{"formula": "Mo₂C contact to InP (001)", "xc": "r2SCAN", "interfacial energy per unit area (γ_int) [J m-2]": 1.17}
{"formula": "monolayer ScOBr stacked on monolayer GaSe", "xc": "r²SCAN+rVV10 with HSE06 band edges", "remark": "this method failed a lab check: barrier for holes", "band offset VBM(GaSe) − VBM(ScOBr) [eV]": 1.76}
{"formula": "NiSi contact to CdTe (001)", "xc": "r²SCAN with HSE06 band edges", "remark": "this method failed a lab check: a barrier's change between two contacts on one III–V crystal; this method failed a lab check: a barrier's change between two nitrides or other such compounds on Si or Ge", "n-type barrier height [eV]": 0.513, "p-type barrier height [eV]": 0.730}
{"formula": "Hf₃Si electrode on a-Al₂O₃", "xc": "r2SCAN", "remark": "a learned potential made the glass", "vacuum WF of the gate electrode with the dielectric removed [eV]": 3.44, "rigid work of separation [J m-2]": 2.95}
{"formula": "CuS₂ (110) (Pa3̄)/YScO₃ (001) (Pnma)", "xc": "r²SCAN+rVV10", "shortest nearest-neighbor distance across the interface [Å]": 1.95, "potential step due to the interface dipole [eV]": 0.569}
{"formula": "TiS₂ (0001) (P3̄m1)/CaSe (100) (Fm3̄m)", "xc": "r²SCAN+rVV10", "separation work [J m-2]": 0.392, "shortest nearest-neighbor distance across the interface [Å]": 3.14, "potential step due to the interface dipole [eV]": 1.09}
{"formula": "Zr (0001) (P6₃/mmc)/BN (111)B (F4̄3m), fit 2", "xc": "r²SCAN+rVV10", "remark": "this method failed a lab check: work of separation", "separation work [J m-2]": 5.12}
{"formula": "K₃As (0001) (P6₃/mmc)/GaPO₄ (0001) (P3₁21)", "xc": "r²SCAN+rVV10", "separation work [J m-2]": 2.03, "shortest nearest-neighbor distance across the interface [Å]": 2.30, "potential step due to the interface dipole [eV]": -2.63}
{"formula": "MoSi₂ (001) (I4/mmm)/GeF₂ (011) (P2₁2₁2₁)", "xc": "r²SCAN+rVV10", "shortest nearest-neighbor distance across the interface [Å]": 1.61, "potential step due to the interface dipole [eV]": -0.614}
{"formula": "Nb (110) (Im3̄m)/YAg (110) (Pm3̄m)", "xc": "r²SCAN+rVV10", "separation work [J m-2]": 2.84, "shortest nearest-neighbor distance across the interface [Å]": 2.73, "junction contact potential [eV]": 1.19}
{"formula": "MgGeP₂ (110) (I4̄2d)/HgCdTe₂ (001) (P4̄m2) [zincblende (100)]", "xc": "r²SCAN+rVV10", "separation work [J m-2]": 0.389, "shortest nearest-neighbor distance across the interface [Å]": 2.48, "potential step due to the interface dipole [eV]": 0.143}
{"formula": "Pm-3m ScPd3(100) on R-3m NaHoS2(10-14)", "xc": "r²SCAN+rVV10", "remark": "this method failed a lab check: work of separation", "separation work [J m-2]": 1.51}
{"formula": "Sc₂O₂S (0001) (P6₃/mmc) grown on La₂O₃ (0001) (P3̄m1)", "xc": "r²SCAN+rVV10 with HSE06 band edges", "band offset VBM(Sc₂O₂S) − VBM(La₂O₃) [eV]": 1.27, "band offset CBM(Sc₂O₂S) − CBM(La₂O₃) [eV]": -0.766}
{"formula": "Zn2GaO2N", "sg": "Cmc21", "xc": "r²SCAN+rVV10", "atomic volume [A^3/atom]": 12}
{"formula": "BeSiN₂ (010) (Pna2₁) covered by Ac (111) (Fm3̄m)", "xc": "r²SCAN+rVV10 with HSE06 band edges", "remark": "this method failed a lab check: a barrier's change between two metals on one substrate", "n-type barrier height [eV]": 3.28, "p-type barrier height [eV]": 3.22}
{"formula": "Fm-3m Cu(111) on P63/mmc Li3As(0001)", "xc": "r²SCAN+rVV10", "remark": "this method failed a lab check: work of separation", "separation work [J m-2]": 1.02}
{"formula": "monolayer WSi₂N₄ stacked on monolayer HfNBr", "xc": "r²SCAN+rVV10", "binding energy E_b [meV Å⁻²]": 18.4, "interlayer distance [Å]": 3.36, "interface dipole barrier [eV]": -0.0239}
{"formula": "SrMg₂N₂ (101̄1) (P3̄m1)/ZnSiN₂ (010) (Pna2₁)", "xc": "r²SCAN+rVV10", "separation work [J m-2]": 1.93, "shortest nearest-neighbor distance across the interface [Å]": 1.71, "potential step due to the interface dipole [eV]": -2.23}
{"formula": "BiOI (001) (P4/nmm)/InP (110) (F4̄3m)", "xc": "r²SCAN+rVV10", "separation work [J m-2]": 0.253, "shortest nearest-neighbor distance across the interface [Å]": 3.50, "potential step due to the interface dipole [eV]": -0.397}
{"formula": "Cu (110) (Fm3̄m)/GeO₂ (110) (P4₂/mnm)", "xc": "r²SCAN+rVV10", "remark": "this method failed a lab check: work of separation", "separation work [J m-2]": 1.44}
{"formula": "K₃AuO (110) (Pm3̄m) grown on MgB₇ (011) (Imma)", "xc": "r²SCAN+rVV10 with HSE06 band edges", "band offset VBM(K₃AuO) − VBM(MgB₇) [eV]": -0.271, "band offset CBM(K₃AuO) − CBM(MgB₇) [eV]": -1.02}
{"formula": "P4/nmm Ba2OTe(001) on Fd-3m Si(100)", "xc": "r²SCAN+rVV10", "separation work [J m-2]": 0.712, "shortest nearest-neighbor distance across the interface [Å]": 2.70, "potential step due to the interface dipole [eV]": -2.17}
{"formula": "HfSe₃ (101̄) (P2₁/m)/TiNiSn (110) (F4̄3m)", "xc": "r²SCAN+rVV10", "separation work [J m-2]": 1.96, "shortest nearest-neighbor distance across the interface [Å]": 2.29, "potential step due to the interface dipole [eV]": 0.938}
{"formula": "SrCN₂ (011̄2) (R3̄m) grown on BaTiO₃ (110) (P4mm)", "xc": "r²SCAN+rVV10 with HSE06 band edges", "band offset VBM(SrCN₂) − VBM(BaTiO₃) [eV]": 0.641, "band offset CBM(SrCN₂) − CBM(BaTiO₃) [eV]": 1.76}
{"formula": "F-43m ScNiSb(100) on F-43m GaSb(100), fit 2", "xc": "r²SCAN+rVV10", "separation work [J m-2]": 2.17, "shortest nearest-neighbor distance across the interface [Å]": 2.54, "potential step due to the interface dipole [eV]": -0.553}
{"formula": "Ni₃FeS₄", "sg": "No. 215", "xc": "r²SCAN+rVV10", "r2SCAN+rVV10 work of adhesion W_ad with Zn(0001) [J m-2]": 1.35}
{"formula": "NaCl-type magnesium selenide", "xc": "HSE06", "calculated minimum vertical gap between the valence and conduction bands [eV]": 3.52, "calculated E_g (with SOC) [eV]": 2.51, "experiment": "MgSe (zinc blende, F-43m): band gap = 4.05 eV (300 K); MgSe (zincblende, F-43m): band gap = 4.0 eV"}
{"formula": "Pnma GdGaO3(110) on P2/c ScNbO4(010), fit 2", "xc": "r²SCAN+rVV10 with HSE06 band edges", "remark": "4f levels left out", "band offset VBM(GdGaO₃) − VBM(ScNbO₄) [eV]": 0.145, "band offset CBM(GdGaO₃) − CBM(ScNbO₄) [eV]": 0.833}
{"formula": "RbTmO₂ (0001) (R3̄m) grown on ScVO₄ (100) (I4₁/amd)", "xc": "r²SCAN+rVV10 with HSE06 band edges", "remark": "4f levels left out", "band offset VBM(RbTmO₂) − VBM(ScVO₄) [eV]": 3.01, "band offset CBM(RbTmO₂) − CBM(ScVO₄) [eV]": 3.99}
{"formula": "Cu₂TeCl", "sg": "No. 122", "xc": "r²SCAN+rVV10", "bulk modulus [GPa]": 54}
{"formula": "ZrSi₂ (021) (Cmcm)/RuAl (100) (Pm3̄m)", "xc": "r²SCAN+rVV10", "separation work [J m-2]": 5.68, "shortest nearest-neighbor distance across the interface [Å]": 2.24, "junction contact potential [eV]": 0.421}
{"formula": "monolayer BiTeBr stacked on monolayer CdI₂", "xc": "HSE06 with r²SCAN's spin-orbit shift", "calculated band gap of CdI₂ [eV]": 3.12}